[LDA] ZrSn3S7Se [Pm], sheet, 1 layer: cleavage energy = 0.23 J/m2
[rVV10] ordered Zr₀.₆Ti₀.₄S₂ [C2/m, #12], 2D form, 2 layers: cleavage energy = 0.41 J/m2